formula	space group	method	result
antiperovskite La3NSn	-	r2SCAN+rVV10	interband ε2 at 3 eV 11; interband ε2 at 5 eV 8.2
Mg2NiP	No. 38	r2SCAN meta-GGA	interband ε2 at 3 eV 11; interband ε2 at 5 eV 5.8
CuRuY	No. 63	r2SCAN meta-GGA	interband ε2 at 3 eV 14; interband ε2 at 5 eV 7.7
LaNiAuGe2	I-4m2	r2SCAN meta-GGA	interband ε2 at 0.5 eV 26; interband ε2 at 0.75 eV 27; interband ε2 at 1 eV 18; interband ε2 at 1.25 eV 12; interband ε2 at 1.5 eV 13; interband ε2 at 2 eV 15
CdNi4Pr	No. 216	r2SCAN meta-GGA	interband ε2 at 0.5 eV 59; interband ε2 at 0.75 eV 56; interband ε2 at 1 eV 56; interband ε2 at 1.25 eV 37; interband ε2 at 1.5 eV 33; interband ε2 at 2 eV 20
Cu3TaZn2	No. 123	r2SCAN meta-GGA	interband ε2 at 3 eV 13; interband ε2 at 5 eV 8.3
Au2Pd5Sn	No. 139	r2SCAN meta-GGA	interband ε2 at 0.5 eV 100; interband ε2 at 0.75 eV 97; interband ε2 at 1 eV 67; interband ε2 at 1.25 eV 39; interband ε2 at 1.5 eV 31; interband ε2 at 2 eV 19
PdS4Se2Ta2	No. 12	r2SCAN+rVV10	interband ε2 at 3 eV 11; interband ε2 at 5 eV 10